DFT results

At the r2SCAN level, hexagonal AlZr$_6$Te$_2$ (space group P$\bar{6}$2m) (remark: metallic, and in good metals electrons carry most of the heat) shows a bulk over shear modulus of 2.31, a longitudinal sound speed of 5.08 km/s, a transverse sound speed of 2.66 km/s, a mean sound speed of 2.98 km/s, a Debye temperature of 316 K and a minimum lattice thermal conductivity of 0.74 W/(m K). According to r2SCAN, orthorhombic indium(I) tetrafluoroborate (InBF$_4$) (space group Pnma) has a bulk over shear modulus of 3.95, a longitudinal sound speed of 2.63 km/s, a transverse sound speed of 1.14 km/s, a mean sound speed of 1.29 km/s, a Debye temperature of 154 K and a minimum lattice thermal conductivity of 0.44 W/(m K). According to r2SCAN, orthorhombic Co$_2$TiB$_4$ (space group Immm) (remark: metallic, and in good metals electrons carry most of the heat) has a bulk over shear modulus of 1.41, a longitudinal sound speed of 9.52 km/s, a transverse sound speed of 5.75 km/s, a mean sound speed of 6.36 km/s, a Debye temperature of 945 K and a minimum lattice thermal conductivity of 2.9 W/(m K). According to r2SCAN, LaY2Au2Zn2Si4 (space group Immm) (remark: metallic, and in good metals electrons carry most of the heat) has a bulk over shear modulus of 1.64, a longitudinal sound speed of 5.00 km/s, a transverse sound speed of 2.90 km/s, a mean sound speed of 3.22 km/s, a Debye temperature of 355 K and a minimum lattice thermal conductivity of 0.82 W/(m K). According to r2SCAN+rVV10, trigonal Nb$_3$S$_4$ (space group P$\bar{3}$m1) (remark: metallic, and in good metals electrons carry most of the heat) has a bulk over shear modulus of 1.64, a longitudinal sound speed of 5.00 km/s, a transverse sound speed of 2.90 km/s, a mean sound speed of 3.21 km/s, a Debye temperature of 371 K and a minimum lattice thermal conductivity of 0.90 W/(m K). At the r2SCAN level, rhombohedral LaAlB$_2$O$_6$ (space group R$\bar{3}$) shows a bulk over shear modulus of 2.65, a longitudinal sound speed of 7.42 km/s, a transverse sound speed of 3.72 km/s, a mean sound speed of 4.17 km/s, a Debye temperature of 566 K and a minimum lattice thermal conductivity of 1.7 W/(m K). According to r2SCAN, tetragonal Mg$_4$LaCa$_3$ (space group P4/mmm) (remark: metallic, and in good metals electrons carry most of the heat) has a bulk over shear modulus of 1.85, a longitudinal sound speed of 4.54 km/s, a transverse sound speed of 2.54 km/s, a mean sound speed of 2.83 km/s, a Debye temperature of 267 K and a minimum lattice thermal conductivity of 0.54 W/(m K). At the r2SCAN level, PdPtAl2 (space group P21) (remark: metallic, and in good metals electrons carry most of the heat) shows a bulk over shear modulus of 2.28, a longitudinal sound speed of 5.36 km/s, a transverse sound speed of 2.82 km/s, a mean sound speed of 3.15 km/s, a Debye temperature of 386 K and a minimum lattice thermal conductivity of 1.0 W/(m K). At the r2SCAN level, Zr2Pt9Zn (space group P4/mmm) (remark: metallic, and in good metals electrons carry most of the heat) shows a bulk over shear modulus of 2.49, a longitudinal sound speed of 4.55 km/s, a transverse sound speed of 2.33 km/s, a mean sound speed of 2.61 km/s, a Debye temperature of 310 K and a minimum lattice thermal conductivity of 0.81 W/(m K). According to r2SCAN, SrCa2Mg2 (space group P4/mbm) (remark: metallic, and in good metals electrons carry most of the heat) has a bulk over shear modulus of 2.06, a longitudinal sound speed of 4.29 km/s, a transverse sound speed of 2.33 km/s, a mean sound speed of 2.60 km/s, a Debye temperature of 232 K and a minimum lattice thermal conductivity of 0.45 W/(m K). According to r2SCAN, Hf3NiPd3As4 (space group Pm) (remark: metallic, and in good metals electrons carry most of the heat) has a bulk over shear modulus of 2.54, a longitudinal sound speed of 4.49 km/s, a transverse sound speed of 2.28 km/s, a mean sound speed of 2.56 km/s, a Debye temperature of 294 K and a minimum lattice thermal conductivity of 0.75 W/(m K). At the r2SCAN level, Ir4Ge5 (space group P21/m) (remark: metallic, and in good metals electrons carry most of the heat) shows a bulk over shear modulus of 2.33, a longitudinal sound speed of 4.68 km/s, a transverse sound speed of 2.45 km/s, a mean sound speed of 2.74 km/s, a Debye temperature of 324 K and a minimum lattice thermal conductivity of 0.84 W/(m K).